Within hybrid DFT (HSE06), Na6TlBr8 (space group No. 225) is found to have a calculated smallest direct band-gap energy Eg,dir of 0.82 eV.
TbErCl6 (space group No. 5) was studied in hybrid DFT (HSE06) (remark: 4f levels left out), where its calculated smallest direct band-gap energy Eg,dir equals 6.09 eV.
Hg2BrF (space group Cm) was studied in hybrid DFT (HSE06), where its calculated smallest direct band-gap energy Eg,dir equals 3.15 eV, its bandgap calculated with spin–orbit coupling (SOC) equals 2.58 eV and its calculated direct band gap with SOC equals 3.06 eV.
C7H10CuF6NS2 (space group No. 15) was studied in r2SCAN+rVV10, where its calculated smallest direct band-gap energy Eg,dir equals 2.42 eV.
Within r2SCAN+U+rVV10, NH4CoPO4·H2O (space group No. 62) is found to have a calculated smallest direct band-gap energy Eg,dir of 3.43 eV.
TlRuBr6 (space group No. 12) was studied in hybrid DFT (HSE06), where its calculated smallest direct band-gap energy Eg,dir equals 1.31 eV.
Within hybrid DFT (HSE06), Zn2Ta2O7 (space group No. 15) is found to have a calculated smallest direct band-gap energy Eg,dir of 5.55 eV, a bandgap calculated with spin–orbit coupling (SOC) of 5.43 eV and a calculated direct band gap with SOC of 5.54 eV.
LiPuSe2 (space group R-3m) was studied in hybrid DFT (HSE06), where its calculated smallest direct band-gap energy Eg,dir equals 2.20 eV.
Ba3Cr2S6 (space group No. 167) was studied in hybrid DFT (HSE06), where its calculated smallest direct band-gap energy Eg,dir equals 2.18 eV.
Within hybrid DFT (HSE06), nitrosyl chloride (space group No. 14) is found to have a calculated smallest direct band-gap energy Eg,dir of 2.78 eV and a bandgap calculated with spin–orbit coupling (SOC) of 2.75 eV.
Within hybrid DFT (HSE06), Bi3O4F (space group C2) is found to have a calculated smallest direct band-gap energy Eg,dir of 3.63 eV, a bandgap calculated with spin–orbit coupling (SOC) of 3.30 eV and a calculated direct band gap with SOC of 3.33 eV.
Na4SnSe4 (space group P-421c) was studied in hybrid DFT (HSE06), where its calculated smallest direct band-gap energy Eg,dir equals 2.47 eV, its bandgap calculated with spin–orbit coupling (SOC) equals 2.43 eV and its calculated direct band gap with SOC equals 2.43 eV. Experiment gives Na4SnSe4 (tetragonal) a band gap of 2.17 eV (single crystal).
TlAgRhF6 (space group No. 149) was studied in hybrid DFT (HSE06), where its calculated smallest direct band-gap energy Eg,dir equals 1.26 eV.
Within hybrid DFT (HSE06), Ba2V(BO3)2 (space group C2/m) is found to have a calculated smallest direct band-gap energy Eg,dir of 3.83 eV.
Within hybrid DFT (HSE06), C19H31ClN2O (space group No. 1) is found to have a calculated smallest direct band-gap energy Eg,dir of 5.75 eV and a bandgap calculated with spin–orbit coupling (SOC) of 5.70 eV.
V(PO4)(OH) (space group No. 2) was studied in hybrid DFT (HSE06), where its calculated smallest direct band-gap energy Eg,dir equals 2.77 eV.
FeP4O12 (space group No. 62) was studied in r2SCAN+U, where its calculated smallest direct band-gap energy Eg,dir equals 1.29 eV.
As2Te2Se (space group No. 166) was studied in GW (G0W0@r2SCAN), where its calculated smallest direct band-gap energy Eg,dir equals 0.82 eV, its Z_VBM equals 0.76, its Z_CBM equals 0.77, its bandgap calculated with spin–orbit coupling (SOC) equals 0.53 eV and its calculated direct band gap with SOC equals 0.60 eV. In experiments on As2Te2Se (amorphous), the optical gap is 0.89 eV (optical absorption edge).
LiAm(CN2)2 (space group No. 11) was studied in hybrid DFT (HSE06), where its calculated smallest direct band-gap energy Eg,dir equals 2.20 eV.
AgMg2F5 (space group No. 63) was studied in hybrid DFT (HSE06), where its calculated smallest direct band-gap energy Eg,dir equals 4.28 eV and its bandgap calculated with spin–orbit coupling (SOC) equals 4.23 eV.
Mn2FeWO6 (space group No. 1) was studied in GW (G0W0@HSE06), where its calculated smallest direct band-gap energy Eg,dir equals 2.15 eV, its bandgap calculated with spin–orbit coupling (SOC) equals 1.97 eV, its Z_VBM equals 0.71 and its Z_CBM equals 0.78.
Within hybrid DFT (HSE06), paramontroseite vanadium dioxide is found to have a calculated smallest direct band-gap energy Eg,dir of 1.08 eV.
In2HfF6 (space group C2/m) was studied in hybrid DFT (HSE06), where its calculated smallest direct band-gap energy Eg,dir equals 3.74 eV, its bandgap calculated with spin–orbit coupling (SOC) equals 3.23 eV and its calculated direct band gap with SOC equals 3.72 eV.
Within r2SCAN+U, Ca2CrO4 (space group No. 33) is found to have a calculated smallest direct band-gap energy Eg,dir of 2.08 eV.